PBE0-D3(BJ)/SMD//B3LYP-D4 predicts that the aqueous oxidation of the Si-H bond of SiH(CH3)2-H (a cluster model of hydrogen-rich SiC or SiCO) by HO2⁻ (single-step oxidation in 1 M etchant, 3 extra water molecules treated explicitly) (remark: this method missed its lab check) has a Gibbs energy of the reactant complex relative to the separated reactants (25 °C) of 17.3 kJ/mol, a Gibbs energy of the transition state relative to the separated reactants (Si-O forms, H-O forms, Si-H breaks, O-O breaks and H transfer, 25 °C) of 78.1 kJ/mol and a Gibbs energy of the product complex relative to the separated reactants (25 °C) of -422.7 kJ/mol.

r²SCAN predicts that an O vacancy with 2 N in place of 2 O beside it near the interface of orthorhombic HfO2(100) on amorphous SiO2 (located 0.3 Å inside the orthorhombic HfO₂ layer from interface 1) (remark: one site in one model; shallow levels aren't counted; the defect moves or rebonds away from this site; includes a wider rearrangement of the stack) has a stable charge with the Fermi level at the VBM of orthorhombic HfO2 of 3 e and a stable charge with the Fermi level at the CBM of orthorhombic HfO2 of -2 e.

RPBE//rev-vdW-DF2 gives the reaction SiHCl₃* → SiCl₃* + H* on Ru/Si-terminated CsCl-type RuSi(110) precovered with 14.4 Si per nm² (periodic surface cell of 0.97 square nanometres) an energy of the transition state relative to the gas-phase reactant of 1.23 eV.

HSE gives the C–Fe complex (C(Si)–Feᵢ) in Si-I (total magnetic moment 3 μB for q = +1 and 2 μB for q = 0, metastable configuration at q = +1) (remark: the pair isn't bound at some charges; such values missed their lab check) a relaxation energy (charge +1, from the geometry of charge 0) of 0.11 eV, a Huang Rhys factor (charge +1, from the geometry of charge 0) of 4.4, an effective phonon energy (charge +1, along the +1/0 configuration coordinate) of 26 meV, a relaxation energy (charge 0, from the geometry of charge +1) of 0.11 eV, a Huang Rhys factor (charge 0, from the geometry of charge +1) of 4.1 and an effective phonon energy (charge 0, along the +1/0 configuration coordinate) of 26 meV.

ωB97X-D3(BJ) predicts that the product complex of the gas-phase protolysis Rh(acac)(cod) + (CH3)3CNH2 → Rh((CH3)3CNH)(cod) + Hacac (singlet; Hacac: acetylacetone (enol), acac: acetylacetonate, cod: 1,5-cyclooctadiene) has an entropy at 298 K and 1 bar relative to the separated reactants of -181.3 J/(mol K) and a total Hirshfeld charge on the first reactant's atoms of 0.15 e.

RPBE//rev-vdW-DF2 gives splitting of chemisorbed Ti(CH₃)Cl₃ into adsorbed Ti(CH₃)Cl₂ and a chlorine adatom on Al-terminated Al₃Ti(110) an activation barrier from the adsorbed reactant of 0.40 eV and an energy of the transition state relative to the gas-phase reactant of -0.52 eV.

rev-vdW-DF2 gives Ru(101̄1) with one Ru atom 2.3 Å below the surface replaced by Zn (remark: this method missed its lab check on pure metals) a substitution energy (Zn taken from solid Zn, Ru returned to solid Ru) of 0.71 eV and a segregation energy (from the like site 4.4 Å deep, negative if this site is favored) of 0.20 eV.

binary-encounter-Bethe (BEB) theory on G0W0 levels//ωB97X-D3(BJ) gives gaseous Co(C2Me2)(CO)(NO) (name: (2-butyne)(carbonyl)(nitrosyl)cobalt) (remark: not checked against measurements; spin-contaminated) a peak total electron-impact ionization cross section of 20.4 Å² and an electron energy at the peak of the ionization cross section of 89 eV.

r2SCAN with HSE06 band edges gives Sr incorporated on the Pb sublattice in tetragonal PbTiO₃ [P4mm] (at the chemical-potential limit giving the lowest formation energy, Δμ(Sr) = -4.52 eV, Δμ(Pb) = 0 eV (elemental references)) (remark: not checked against measurements) a formation energy with Fermi level at valence band top (charge 0) of 0.11 eV and a formation energy with Fermi level in mid gap of 0.11 eV.

r2SCAN+rVV10 gives a rearranged form of α-cristobalite SiO2(101) with NH2, after replacing 0.6 NH2 per nm² by F (1.63 nm² cell) (remark: the surface is metastable, as it has a lower form) a mean Bader charge before the modification (surface Si bonded to 1 F of the added atoms) of 3.33 e, a mean Bader charge after the modification (surface Si bonded to 1 F of the added atoms) of 3.37 e, a mean length of the intact back bonds to O before the modification (surface Si bonded to 1 F of the added atoms) of 1.623 Å and a mean length of the intact back bonds to O after the modification (surface Si bonded to 1 F of the added atoms) of 1.607 Å.

r²SCAN predicts that an In atom (bonded to 6 O at 2.03 to 2.64 Å) in amorphous In-Ga-Zn-O (In:Ga:Zn = 3:1:1) (quenched sample no. 7, free of defects) (remark: such values missed their lab check, which had only other elements; a learned potential made the glass) has a quadrupole coupling C_Q of ¹¹⁵In of 207 MHz and a field-gradient asymmetry η of 0.30.

GGA-PBEsol predicts that Bi solute substituting for Ir at the 60° dislocation with Burgers vector 1/2⟨110⟩ in Ir [Fm3̄m] (slip vector 1/2⟨110⟩ on (111), line sense along ⟨110⟩, one defect per 8.1 Å of dislocation length) has a distance of its best site from the core's centre of 3.5 Å.

GGA-PBEsol gives a random distribution of interstitial oxygen in vanadium silicide VSi₂ [P6₂22] (3.2 per 100 host sites, ferromagnetic initial configuration) (remark: the interstitials may not be on their most stable site) a typical distance from O to the nearest O of 4.95 Å, a typical distance from O to the nearest V of 1.95 Å, a typical distance from O to the nearest Si of 1.78 Å, a typical distance from V to the nearest V of 3.07 Å, a typical distance from V to the nearest Si of 2.48 Å and a typical distance from Si to the nearest Si of 2.47 Å.

PBE0-D3(BJ)//ωB97X-D3(BJ) predicts that gaseous Zr(OMe)4(NCMe) (name: (acetonitrile)tetramethoxozirconium) (remark: not checked against measurements) has a vertical ionization energy of 8.39 eV, an adiabatic ionization energy of 7.68 eV and an anion vertical detachment energy (the anion is rearranged) of 2.59 eV.

HSE predicts that the C–Mg complex (C(Si)–Mg(Si)) in 4H-SiC (ground-state configuration in each charge state) (remark: not checked against measurements) has a transition level above the valence band top at a hydrostatic volume change of -1.5% (-1/-2) of 1.570 eV, a transition level above the valence band top at a hydrostatic volume change of +1.5% (-1/-2) of 1.553 eV, a transition level above the valence band top at -2% biaxial strain in the (001) plane (-1/-2) of 1.546 eV, a transition level above the valence band top at +2% biaxial strain in the (001) plane (-1/-2) of 1.424 eV, a transition level above the valence band top at -1% strain under uniaxial stress along [100] in the most favourable orientation (-1/-2) of 1.517 eV and a transition level above the valence band top at +1% strain under uniaxial stress along [100] in the most favourable orientation (-1/-2) of 1.511 eV.

r2SCAN on HSE06 geometries gives the C–Sc complex (C(O)–Sc(Hf)) in m-HfO₂ (charge +1, spin 1, on the O site with 3 Hf at a mean 2.08 Å, about C1 symmetry, nucleus: O with 4 Hf at 2.11 to 2.26 Å, 2.56 Å from the atom with the most spin) (remark: the ground state is unsure; in a test radical the isotropic part was over 25% off the all-electron value) an isotropic ¹⁷O hyperfine coupling a of -8.64 MHz and an axial ¹⁷O hyperfine coupling b (A∥ = a + 2b) of -2.34 MHz.

RPBE-D3//r2SCAN+rVV10 predicts that N₂O on rutile TiO₂(110) with a chlorinated surface of 2.6 terminal and 2.6 bridging Cl per nm² (molecular adsorption, coverage 0.87 nm⁻²) (remark: not checked against measurements; depends on the slab's thickness) has an adsorption energy (negative if bound) of -0.39 eV.

ωB97M-V/C-PCM//B3LYP-D4 predicts that the aqueous cleavage of the Si-O bond of SiH(GeH3)2-OH (a cluster model of SiGe) by F⁻ (3 further explicit waters, etchant at 1 mol/L, associative path) (remark: this method missed its lab check) has a Gibbs energy of the reactant complex relative to the separated reactants (25 °C) of 21.9 kJ/mol, a Gibbs energy of the first transition state relative to the separated reactants (Si-F forms, 25 °C) of 30.6 kJ/mol, a Gibbs energy of the intermediate relative to the separated reactants (adduct, 25 °C) of 15.0 kJ/mol and a Gibbs energy of the product complex relative to the separated reactants (25 °C) of 85.2 kJ/mol.

harmonic transition-state theory on r2SCAN+rVV10//rev-vdW-DF2 predicts that the reaction AlH2(dmap)* → AlH(dmap)* + H* on Ni(111) (dmap: 1-dimethylamino-2-propoxide) (remark: the same calculation in rev-vdW-DF2 missed its lab check on barriers; no saddle, as the path falls straight to the products; further bonds break past the saddle) has a log10 of the forward rate constant in s⁻¹ (200 °C) of 8.4, a log10 of the forward rate constant in s⁻¹ (300 °C) of 9.2, a log10 of the forward rate constant in s⁻¹ (400 °C) of 9.8 and a log10 of the reaction probability per collision from the gas (300 °C) of 0.0.

HSE predicts that an O vacancy with added F near the interface of Al2O3 on GaN(0001) (1.1 Å into the amorphous Al2O3 from interface 1, the Ga face, (0001), of GaN against Al2O3) (remark: one site in one model) has a net spin moment (charge state 0) of 1 μB, a length of the F atom's shortest bond, to Al (charge state 0) of 1.730 Å, an intrinsic atomic orbital (IAO) charge of the F atom (charge state 0) of -0.48 e and a largest Hirshfeld spin of one atom, on Ga (charge state 0) of 0.44 μB.

rev-vdW-DF2 on r2SCAN+rVV10 geometries predicts that one HF molecule in glassy GeO₂ (lowest-energy site in one cell, centered 2.4 Å from the nearest atom of the pristine glass, shortest contact H–O 1.45 Å) (remark: not checked against measurements; a learned potential made the glass) has a solution energy (from the free gas, negative if bound) of -0.59 eV.

r2SCAN + Landauer transport gives θ-CuAl₂ (112)[11̄0] STGB containing Ni substituted for Cu (number of solute atoms per unit GB area = 1.21 nm⁻²) (remark: this method missed its lab check on pure metals' clean boundaries; may include another fault beside the boundary; a lower structure may exist; may not be converged) a specific resistance added to the clean boundary's of 0.016 fΩ m², a specific resistance of 0.604 fΩ m², a mean electron reflection probability of 37.5 % and a Landauer conductance per area of 0.6211 ×10¹⁵ S/m².

PBEsol ΔSCF on r2SCAN+rVV10 geometries predicts that a surface Zr atom (bonded to 6 O, and to S of the adsorbate; 1.3 Å below the adsorbate-free surface's top heavy atom) beside reacted MeSH (split into CH3S (on Zr) and H (on O)) on bare monoclinic ZrO2(-111) (coverage 0.75 per nm²) (remark: its lab check passed, but had no case like this; other products may be lower; less sure for a transition metal in a compound) has a core-level Zr 3d5/2 binding-energy shift (relative to the substrate's own line) of -0.19 eV.

ωB97M-V//ωB97X-D3(BJ) predicts that gaseous Cr(CO)5(N2) (name: pentacarbonyl(dinitrogen)chromium) has a change in the cation's energy on relaxing from the neutral's geometry of -0.41 eV.

transition-state theory with Eckart tunneling on PW6B95-D3(BJ)//ωB97X-D3(BJ) gives the gas-phase abstraction Mo((CH3)3CN)2(N(CH3)2)2 + CH3 → Mo(CH3C(CH2)(CH3)N)((CH3)3CN)(N(CH3)2)2 + CH4 (remark: not checked against measurements) a log10 of the rate constant in cm³ molecule⁻¹ s⁻¹ (100 °C, high-pressure limit) of -18.3, a log10 of the rate constant in cm³ molecule⁻¹ s⁻¹ (200 °C, high-pressure limit) of -17.5, a log10 of the rate constant in cm³ molecule⁻¹ s⁻¹ (300 °C, high-pressure limit) of -16.8 and a log10 of the rate constant in cm³ molecule⁻¹ s⁻¹ (400 °C, high-pressure limit) of -16.3.

B3LYP-D4/C-PCM predicts that the aqueous cleavage of the Si-O bond of Si(CH3)(OH)2-OSiH3 (a cluster model of a low-k organosilicate) by acetic acid (with 3 extra explicit water molecules and 1 M etchant, via an associative route) (remark: this method missed its lab check) has a Gibbs energy rise at 25 °C (between the two points that set ωB97M-V's barrier) of 86.4 kJ/mol.

ωB97X-D3(BJ) predicts that the reaction of Sn(N(CH₃)₂)4 with Al(CH₃)₃ in the gas phase to give Sn(N(CH₃)₂)3(CH₃) and Al(N(CH₃)₂)(CH₃)₂ has a Sn-C distance (new bond in the first product) of 2.12 Å, a Sn-C Mayer bond order (new bond in the first product) of 1.09, a Hirshfeld charge on the Sn in the first product of 0.63 e, a Al-N distance (new bond in the second product) of 1.78 Å, a Al-N Mayer bond order (new bond in the second product) of 1.14 and a Hirshfeld charge on the Al in the second product of 0.57 e.

HISS predicts that a Ga dangling bond (backed by three N) with Ge in place of the Ga near the interface of SiO2 on the polar faces of Al0.25Ga0.75N (0.6 Å into the Al0.25Ga0.75N from interface 1, the metal face, (0001), of Al0.25Ga0.75N against SiO2) (remark: one site in one model; one charge is only metastable; the defect moves or rebonds away from this site; the carrier is trapped on other atoms nearby; the same calculation in HSE06 missed its lab check) has a transition level above valence band of Al0.25Ga0.75N (-1/-2) of 4.92 eV.

HSE gives Li incorporated on the Ge sublattice in cristobalite-like GeSe₂ [I4̄2d] (remark: this charge state isn't settled) a distance from the Li atom to its nearest neighbour, Se (charge +3) of 2.58 Å, a displacement of the Li atom from the lattice site (charge +3) of 2.53 Å, a distance from the Li atom to its nearest neighbour, Se (charge +1) of 2.55 Å, a displacement of the Li atom from the lattice site (charge +1) of 2.14 Å, a distance from the Li atom to its nearest neighbour, Se (charge 0) of 2.49 Å and a displacement of the Li atom from the lattice site (charge 0) of 2.10 Å.

RPBE gives Zn-segregated Cu(001)/TiN(001) coincidence interface (1 solute per 0.83 nm², 13:9 surface unit cell match, twist angle 33.7°, TiN strain 1.5% and 1.5%) (remark: not checked against measurements; an idealized interface, with no sites tried inside the TiN) a segregation energy from a substitutional site in bulk Cu (negative if bound) (most stable site) of -0.13 eV.

binary-encounter-Bethe (BEB) theory on G0W0 levels//ωB97X-D3(BJ) gives gaseous SnMe2(iPr) (name: isopropyldimethyltin) (remark: not checked against measurements) a total electron-impact ionization cross section at 8 eV of 0.123 Å², a total electron-impact ionization cross section at 10 eV of 0.660 Å², a total electron-impact ionization cross section at 12 eV of 1.64 Å², a total electron-impact ionization cross section at 15 eV of 3.91 Å², a total electron-impact ionization cross section at 20 eV of 8.83 Å² and a total electron-impact ionization cross section at 30 eV of 15.4 Å².

rev-vdW-DF2 gives Zn-for-Si substitution at one site 0.3 Å below the Si-terminated C49-TiSi₂(021) surface (setting with a < c < b) (remark: this method missed its lab check on pure metals; the real surface would probably be partly covered by its own adatoms) a substitution energy (Zn taken from solid Zn, Si returned to solid Si) of 0.41 eV and a segregation energy (from the like site 5.1 Å deep, negative if this site is favored) of -0.12 eV.